r2SCAN+rVV10 run on Fm-3m ZrN(100) on P4/mmm K2PtCl4(111) (remark: this method failed a lab check: work of separation) finished: work of separation = 1.09 J m⁻²